Simulation summary

r2SCAN on HSE06 geometries gives Tc substituting for Zn in B4 ZnO (charge +1, spin 2, about Cs symmetry, nucleus: Tc with 5 O at 2.05 to 2.19 Å, part of the defect and with the most spin) (remark: transition-metal guests' couplings missed their lab check; the orbital term is left out, and may be large) an A_iso(⁹⁹Tc) of -274 MHz and a technetium-99 anisotropic hyperfine coupling b (A∥ = a + 2b) of -28.9 MHz.